Simulation summary

Au2Cs5OI in #71 was studied in r²SCAN+rVV10, where its energy of formation equals -0.91 eV/atom.
Experiment gives Ag3PO4 (P-43n) a formation enthalpy of -988.31 kJ/mol. Ag3PO4 in #31 was studied in r2SCAN, where its energy of formation equals -1.21 eV/atom.
Within r2SCAN, Sc3AuN in Pm-3m is found to have an energy of formation of -1.29 eV/atom.
Within r²SCAN+rVV10, Cd2CuRb3Cl9 in #164 is found to have an energy of formation of -1.66 eV/atom.